Simulation summary

* β-Si3N4(0001) surface with 6.0 NH2/nm² and 6.0 NH/nm², reaction N-Zr(NMe2)3* + NH3 → N-Zr(NH2)(NMe2)2* + HNMe2 (co-reactant's ligand exchange; following N-H* + Zr(NMe2)4 → N-Zr(NMe2)3* + HNMe2; the grafted Zr is bonded to one NH and one NH2 of the surface), 1.50 nm² cell: r²SCAN+rVV10 (remark: this method missed its lab check on barriers; the saddle covers only part of the step) activation energy from the adsorbed state 0.95 eV, ETS − E(separated reactants) 0.25 eV, activation energy of the reverse reaction starting from the adsorbed products 0.71 eV
* two-atom system of uncharged Rb and Te in free space, lowest electronic state found, spin-unrestricted: scalar-relativistic r²SCAN number of unpaired electrons (nα − nβ) at r = 2.2 Å 1, number of unpaired electrons (nα − nβ) at r = 2.4 Å 1, number of unpaired electrons (nα − nβ) at r = 2.6 Å 1
* H-containing amorphous SiBCN (8 at.% H, simulated as Si28B24N54C8H10), reaction Si-C + H2 → Si-H + H-C of one molecule with one Si-C bond, at one 1.9 Å bond picked as typical, with the attacked Si bonded to 3 N and 1 C, and the leaving C to 2 B and 2 Si at angles of 99°, 107° and 119° to the bond: PBE0-D3(BJ) on r²SCAN+rVV10 geometries (remark: barely checked against measurements; the glass is a bond-switching model; other bonds change too; this glass's gap and easiest reactions may be those of defects; probably about 0.2 eV too low, to judge by coupled cluster on molecules) ΔE‡ (relative to the separated gas molecule and glass) 3.34 eV, E_act with respect to the molecule's most favorable state next to the bond 3.55 eV
* the aqueous cleavage of the Si-Si bond of SiH-Si across the dimer of a nine-atom cage cut from Si(100) and capped with H (a cluster model of silicon) by F⁻, 3 further explicit waters, etchant at 1 mol/L, associative path: ωB97M-V/C-PCM//B3LYP-D4 (remark: this method missed its lab check) free energy of the product complex with respect to the isolated reactants at 25 °C -27.4 kJ mol⁻¹
* gaseous TeF⁻, singlet, anion of: tellurium monofluoride: ωB97X-D3(BJ) zero point energy (ZPE) 0.032 eV, vibrational frequency (harmonic) 511 cm^-1
* the gas-phase insertion BBr3 + SiH2 → BBr2SiH2Br: r²SCAN-D4//ωB97X-D3(BJ) ΔH_rxn at 298 K -259.4 kJ mol⁻¹
* gaseous TaMe3, name: trimethyltantalum: ωB97M-V//ωB97X-D3(BJ) (remark: a ground state's spin is unsure; spin-contaminated) ΔE for cation relaxation from the neutral equilibrium structure -0.27 eV, energy change on structural relaxation of the anion after vertical electron attachment -0.18 eV
* alpha-Al2O3 (space group #167), La–H defect pair (La_Al–H_i), charge -1, C1 symmetry, local vibrational mode: the highest of 3: r²SCAN Δω_harm (H→D at the defect) -555.6 cm^-1, ratio of harmonic wavenumbers before and after replacing the H atom in the defect with deuterium 1.393
* gas-phase dissociative ionization e⁻ + n-C3F7OCF=CF2 → CF2CFOCF2CF2⁺ (rearranged) + CF3 + 2 e⁻, parent molecule: perfluoro(propyl vinyl ether): r²SCAN-D4//ωB97X-D3(BJ) thermochemical onset at 0 K 11.69 eV
* the gas-phase reaction TeH(NMe2) → TeH + NMe2: ωB97M(2)//PBE0-D3(BJ) (remark: not checked against measurements; spin-orbit coupling is treated only roughly) enthalpy of bond dissociation at 298 K 175.6 kJ mol⁻¹
* the gas-phase dissociative electron attachment e⁻ + SbBr2(NH2) → SbBr(NH2)⁻ + Br: B2GP-PLYP-D3(BJ)//ωB97X-D3(BJ) (remark: not checked against measurements) thermochemical onset at 0 K 1.37 eV
* short-circuited IrAl(110)/Hf0.5Zr0.5O2(001)/IrAl(110) capacitor with a ferroelectric Pca2_1 film, 8 cation planes thick, ordered alloy, CsCl-type IrAl strained to fit the film, abrupt single-domain model, polarization counted from cubic fluorite, polarized from bottom to top, with one O moved from the film's outermost layer into the electrode at the bottom interface, one per 79 Å², neutral cell, planes counted from the interface that the polarization points away from: r²SCAN+rVV10 (remark: not checked against measurements) average atoms-in-molecules (AIM) charge per cation in cation layer 1 2.50 e, average atoms-in-molecules (AIM) charge per cation in cation layer 2 2.67 e, average atoms-in-molecules (AIM) charge per cation in cation layer 3 2.67 e, average atoms-in-molecules (AIM) charge per cation in cation layer 4 2.67 e, average atoms-in-molecules (AIM) charge per cation in cation layer 5 2.67 e, average atoms-in-molecules (AIM) charge per cation in cation layer 6 2.67 e
* Ga1 In1 O4 Zn1 (space group #10), N–vacancy defect pair (N_O–V_O), Ga and Zn ordered in rows, charge 0, spin 1/2, on the O site with 2 Ga and 2 Zn at a mean 1.99 Å and the O site with 2 Ga and 2 Zn at a mean 2.03 Å, about C1 symmetry, nucleus: Ga with 4 O at 1.90 to 2.07 Å, with the most spin: DD-PBE0 on HSE06 geometries (remark: this charge is never the stable one; the isotropic part lacks core polarization) isotropic hf interaction constant a of ⁶⁹Ga 1528 MHz, ⁶⁹Ga anisotropic hyperfine parameter b (A∥ = a + 2b) 48.8 MHz
* tetragonal (P42/nmc) Hf0.5Zr0.5O2 with Y on 6.25% of the cation sites, Ce on 3.12% of the cation sites and compensating vacancies on 1.56% of the O sites, stress-free, one quasi-random Zr15Hf14Y2CeO63 cell: HSE06 on r²SCAN+rVV10 geometries (remark: not checked against measurements) calculated E_gap (counting any defect levels) 3.97 eV
* 5-layer stack of WS2 in AbA BcB CaC AbA CaC stacking, sites lettered from the bottom, anions in capitals: DFT-LDA (remark: not checked against measurements) lattice constant (fixed at the monolayer value) 3.131 Å, potential step ΔV (upper minus lower vacuum) -157.0 mV, vertical 2D polarization (up is positive) -1.390 pC/m
* nitrogen substituted for oxygen at the 180° domain wall on the (11-20) plane of LiNbO3 (space group R3c), the Y wall, charge -1, defect at (0.875, 0.25, 0.625) of the non-polar parent's rhombohedral cell, one defect per 82 Å² of wall: PBEsol on r²SCAN+rVV10 geometries (remark: not checked against measurements; uncorrected for its images' field, which can attract the wall) defect–wall interaction energy, with attraction counted as positive 0.075 eV, abs(E_domain 1 − E_domain 2) of the defect 0.001 eV
* hydroxylated rutile SnO2(110), with 4.7 terminal OH and 4.7 bridging OH per nm², after replacing 4.7 OH per nm² by Cl, reaction OH(surface) + 1/2 Cl2(g) → Cl(surface) + 1/2 O2(g) + 1/2 H2(g), 1.29 nm² cell: RPBE//r²SCAN+rVV10 (remark: not checked against measurements; sensitive to the slab's thickness) average reaction energy from zero to this coverage 1.26 eV
* polar orthorhombic ZrO2 (space group 29) with cation-site Gd at 6.25% and compensating O vacancies on 1.56% of the O sublattice, (001) film at +2% biaxial strain, one quasi-random Zr30Gd2O63 cell, lowest unconstrained path found for polarization reversal in 32 formula units: HSE06 on r²SCAN+rVV10 geometries (remark: 4f levels left out) calculated E_gap (at the transition state) 5.35 eV
* gas-phase dissociation SiEt(OMe)3⁺ → SiEt(OMe)2 + OCH3⁺ (rearranged): ωB97M-V//ωB97X-D3(BJ) (remark: not checked against measurements) dissociation energy at 0 K 3.49 eV
* gas-phase reaction SiCl3OCH3 → SiHCl3 + HCHO: rev-vdW-DF2//PBE0-D3(BJ) (remark: the same calculation in ωB97M-V missed its lab check on main-group barriers) enthalpy of activation at 298 K for a single step 308.8 kJ mol⁻¹
* 3C-SiC: rev-vdW-DF2 (remark: not checked against measurements) Gibbs free energy of formation at 200 °C (harmonic approximation) -0.248 eV per atom, Gibbs free energy of formation at 300 °C (harmonic approximation) -0.244 eV per atom, Gibbs free energy of formation at 400 °C (harmonic approximation) -0.240 eV per atom
* an isolated pair of neutral Zn and Nb atoms, lowest electronic state found, the interaction energy over the bare nuclei's repulsion: scalar-relativistic r²SCAN (remark: not checked against measurements) screening function χ at an internuclear separation of 0.7 Å 0.0227, screening function χ at an internuclear separation of 0.8 Å 0.0151, screening function χ at an internuclear separation of 0.9 Å 0.0104, screening function χ at an internuclear separation of 1 Å 0.00736, screening function χ at an internuclear separation of 1.1 Å 0.00522, screening function χ at an internuclear separation of 1.2 Å 0.00370
* the gas-phase reaction AsCl2(hmds) → AsCl2 + hmds, hmds: bis(trimethylsilyl)amido: CCSD(T)//PBE0-D3(BJ) (remark: not checked against measurements) enthalpy of bond dissociation at 298 K 317.7 kJ mol⁻¹
* Cu1 La1 Sn1 (space group #194), r2SCAN structure: PBEsol + Boltzmann transport with a constant relaxation time (remark: the same calculation in r2SCAN missed its lab check on Hall coefficients for a constant mean free path; the mean Hall coefficient's sign depends on the scattering that is assumed; so anisotropic that a polycrystal's value can lie far from the mean) ordinary RH (B ∥ a, B → 0, 295 K) 17.0 ×10⁻¹⁰ m³/C, ordinary Hall resistivity per unit field ρH/B at 295 K for weak B along c (negative for electron-like conduction) 18.3 ×10⁻¹⁰ m³/C, orientationally averaged weak-field ordinary Hall coefficient at 295 K 17.4 ×10⁻¹⁰ m³/C
* CH3NHCH* dissociation to CH3NHC* + H* at the (111) surface of copper: harmonic transition-state theory on optB88-vdW//rev-vdW-DF2 (remark: the same calculation in rev-vdW-DF2 missed its lab check on barriers) base-10 logarithm of the forward reaction rate constant in s⁻¹ at 200 °C 5.3, base-10 logarithm of the forward reaction rate constant in s⁻¹ at 300 °C 6.6, base-10 logarithm of the forward reaction rate constant in s⁻¹ at 400 °C 7.5, log10 kb (s⁻¹ per site, unit coverages) at 300 °C 7.2
* free-standing wurtzite (P6_3mc) GaN(11-20) slab with 10 cation layers, at -2% biaxial strain, bare: r²SCAN+rVV10 (remark: not checked against measurements) effective co-ordination number of cation layer 1, counting inwards from each face and averaging the two 3.0, effective co-ordination number of cation layer 2, counting inwards from each face and averaging the two 4.0, effective co-ordination number of cation layer 3, counting inwards from each face and averaging the two 4.0, effective co-ordination number of cation layer 4, counting inwards from each face and averaging the two 4.0, effective co-ordination number of cation layer 5, counting inwards from each face and averaging the two 4.0
* bare (100) facet of NiO, top Ni atom (originally bonded to 5 O) carrying 1 CH3COO (the surface has 1 H on its O atoms), 1.38 nm² cell: r²SCAN+rVV10 Ni Bader charge 1.30 e, total Bader charge of the ligands -0.72 e, outward movement of the Ni atom 0.16 Å, shortest bond length between the Ni atom and the surface 2.11 Å, remaining surface coordination of the Ni atom, ligands excluded 5
* polar orthorhombic Hf0.5Zr0.5O2 (space group 29) with a cation-site C fraction of 3.12%, stress-free, one quasi-random Zr16Hf15CO64 cell, uniform polarization reversal with oxygen crossing the cation planes, through Pbcm: r²SCAN+rVV10 (remark: not checked against measurements) transition-state energy for polarization switching, relative to the initial polar state 206.0 meV per formula unit, ΔE(reversed − initial), same dopant site occupancy 0.4 meV per formula unit, Psp (half the switching charge along c) 69.6 μC/cm²
* amorphous Al2SiO5 network, reaction Si-O + H2O → Si-OH + H-O of one molecule with one Si-O bond, at one 1.61 Å bond picked as typical, with the attacked Si bonded to 4 O, and the leaving O to 2 Si at an angle of 144° to the bond: r²SCAN+rVV10 (remark: a learned potential made the glass; other bonds change too; the highest of 2 saddles; a higher saddle may lie on the way) ZPE of the transition state minus that of the free gas and the empty glass 0.00 eV
* Te substitutional at the Se site of freestanding single-layer 2H-MoSe2: rev-vdW-DF2 (remark: not checked against measurements) charge-neutral formation energy, solid Te and solid Se references 0.70 eV
* Ru2 Si1 (space group #62), free-standing (001) slab, 0.62 nm thick,, 10 atomic layers, both faces Si-terminated and cut 0.24 Å above the next Ru layer: PBEsol on rescaled r²SCAN geometries (remark: this method missed its lab check on elements' work functions) electron work function 4.55 eV
* amorphous indium gallium zinc oxide with an atomic ratio of In:Ga:Zn = 4:2:3, In atom (with a share of the trapped electrons; neighbours O at 2.09, 2.19, 2.26 and 2.32 Å; nearest metal Ga at 2.65 Å; 1.73 Å from the defect) at an O vacancy (charge 0; the missing O was bonded to 1 In and 2 Ga; nearest metals Ga at 1.5 Å, In at 1.7 Å, Ga at 2.9 Å, In at 3.0 Å and Zn at 3.2 Å): LAK ΔSCF on r²SCAN geometries (remark: not checked against measurements; a learned potential made the glass) XPS chemical shift ΔEb of the In 3d level relative to its mean in the defect-free film -0.41 eV